Computed values

chlorine incorporated in place of oxygen in an amorphous InGaZnO<sub>4</sub> network quenched at 3 kelvin per picosecond, O site with Ga–O = 1.84 Å and In–O = 2.06, 2.12 Å before defect formation, E<sub>F</sub> = E<sub>CBM</sub>, chemical potentials from ½Cl<sub>2</sub> and ½O<sub>2</sub> | HISS (remark: a learned potential made the glass; not checked against measurements; one site in one model; the ion has left its site, so it's more like an interstitial near a neutral vacancy; includes a lasting rearrangement of the glass) | formation energy in charge state -1: 3.63 eV
Mo(cyclo[CCHCHCHCHCH]) adsorbed on Si-terminated Mo3Si(110) | optB88-vdW//rev-vdW-DF2 (remark: the same calculation in rev-vdW-DF2 missed its lab check) | reaction energy of formation from solid molybdenum, gaseous CH<sub>4</sub> and gaseous H<sub>2</sub>: 5.86 eV
interstitial H near the interface of Al2O3 on As-terminated In0.5Ga0.5As(001), 9.2 Å into the In0.5Ga0.5As from interface 1, the upper As-terminated (001) face of In0.5Ga0.5As against Al2O3, bonded to 1 As + 1 In at charge +1, bonded to 1 Ga at charge -1, Fermi level at the VBM of In0.5Ga0.5As, against H2 molecules | HSE06 (remark: one site in one model; its depth differs with its charge; not checked against measurements) | defect formation energy in charge state -1: 2.19 eV
Ni(CH3NC(CH3)NCH2)(Me-amd) adsorbed on Al/Ni-terminated NiAl(110), Me-amd: N,N'-dimethylacetamidinate | RPBE//rev-vdW-DF2 (remark: the same calculation in rev-vdW-DF2 missed its lab check) | formation energy referenced to solid Ni and gas-phase CH<sub>4</sub>, NH<sub>3</sub> and H<sub>2</sub>: 12.17 eV
MoNBr<sub>3</sub> adsorbate on the mixed molybdenum/nitrogen termination of beta-Mo<sub>2</sub>N(001) | r²SCAN+rVV10//rev-vdW-DF2 (remark: the same calculation in rev-vdW-DF2 missed its lab check) | formation energy referenced to solid Mo and gas-phase HBr, NH<sub>3</sub> and H<sub>2</sub>: -5.88 eV
substitutional N at the O site in a-InGaZnO with In:Ga:Zn = 2:1:3, former O site (originally In/In/Zn/In neighbors at 2.10/2.10/2.17/2.26 Å), E<sub>F</sub> at CB edge, vs. 1/2 N<sub>2</sub> and 1/2 O<sub>2</sub> | DD-PBE0 (remark: a learned potential made the glass; not checked against measurements, and a related check on crystals missed; one site in one model) | formation energy in charge state +1: 5.66 eV | formation energy in charge state -1: 3.99 eV
NH2 adsorbed on Mo(110) precovered with 3.6 Br per nm², 1.12 nm² cell | rev-vdW-DF2 (remark: this method missed its lab check on clean surfaces) | formation energy ΔE<sub>f</sub> with respect to gaseous NH<sub>3</sub> and H<sub>2</sub>: -1.20 eV | shift in adsorption energy vs. the clean surface (positive if weaker): 0.04 eV
CH3N(CH2)CH2 adsorbed on Al/Sc-terminated Al3Sc(111) | rev-vdW-DF2 (remark: this method missed its lab check) | ΔE<sub>form</sub> with CH<sub>4</sub>, NH<sub>3</sub> and H<sub>2</sub> gases as the energy reference: 2.34 eV
oxygen interstitial (O_i) in amorphous Ga<sub>2</sub>O<sub>3</sub>, peroxide configuration when the defect charge is 0, one O coordinated to Ga at 1.88 and 2.08 Å, the other to Ga at 1.88 and 2.01 Å, Fermi energy at the conduction band edge, relative to ½O<sub>2</sub> | r2SCAN (remark: a learned potential made the glass; not checked against measurements, and a related check on crystals missed; one site in one model) | formation energy in charge state 0: 0.96 eV | formation energy in charge state -2: -2.46 eV
O_i point defect near the interface of a-Al<sub>2</sub>O<sub>3</sub> on a-InGaZnO<sub>4</sub>, depth of 1.5 Å in amorphous InGaZnO<sub>4</sub> from interface 1, 1 O neighbor(s) in charge state +2, 1 Al and 1 Ga neighbor(s) in charge state -2, E<sub>F</sub> = E<sub>VBM</sub> of a-InGaZnO<sub>4</sub>, referenced to molecular O<sub>2</sub> | HSE06 (remark: one site in one model; includes a wider rearrangement of the stack; not converged with the cell's size; not checked against measurements) | defect formation energy in charge state +1: -0.29 eV
Ru(CO) adsorbed on Ru(0001) precovered with 9.8 O per nm², 1.02 nm² cell | optB88-vdW//rev-vdW-DF2 (remark: the same calculation in rev-vdW-DF2 missed its lab check on clean surfaces) | formation energy referenced to solid Ru and gas-phase CH<sub>4</sub>, H<sub>2</sub>O and H<sub>2</sub>: 2.93 eV | shift in adsorption energy vs. the clean surface (positive if weaker): 0.81 eV
V_O near the a-SiO<sub>2</sub>/a-InGaZnO<sub>4</sub> interface, site in the amorphous SiO<sub>2</sub> film, 3.0 Å off interface 2, CN = 2 (Si), electron chemical potential at the a-InGaZnO<sub>4</sub> VBM, with respect to O<sub>2</sub> molecules | HSE06 (remark: one site in one model; not checked against measurements) | defect formation energy in charge state +1: 3.38 eV | defect formation energy in charge state 0: 5.85 eV
CH3N(CH2)CH2O adsorbed on Cu(111) | rev-vdW-DF2 (remark: this method missed its lab check) | reaction energy of formation from gaseous CH<sub>4</sub>, NH<sub>3</sub>, H<sub>2</sub>O and H<sub>2</sub>: 3.63 eV
CH3CNCH2 adsorbed on Co/Si-terminated CoSi2(110) | RPBE//rev-vdW-DF2 (remark: the same calculation in rev-vdW-DF2 missed its lab check) | ΔE<sub>form</sub> with CH<sub>4</sub>, NH<sub>3</sub> and H<sub>2</sub> gases as the energy reference: 3.94 eV
O interstitial in 1:2:1 (In:Ga:Zn) amorphous In-Ga-Zn oxide, at a site where it rests at charge 0 as a peroxide ion, with O bonded to Ga at 1.91 Å, Zn at 1.94 Å, and O bonded to Ga at 1.87 Å, Fermi level at the conduction band minimum, against ½O2 | r2SCAN (remark: a learned potential made the glass; not checked against measurements, and a related check on crystals missed; one site in one model) | formation energy in charge state 0: 0.84 eV | formation energy in charge state -2: -1.10 eV
O interstitial in 1:3:6 (In:Ga:Zn) amorphous In-Ga-Zn oxide, at a site where it rests at charge 0 as a peroxide ion, with O bonded to Ga at 1.92 Å, Zn at 2.02 Å, and O bonded to Zn at 2.05 Å, Zn at 2.06 Å, In at 2.65 Å, Fermi level at the conduction band minimum, against ½O2 | HSE06 (remark: a learned potential made the glass; not checked against measurements, and a related check on crystals missed; a single hole may be bound too weakly; one site in one model) | formation energy in charge state -1: 0.46 eV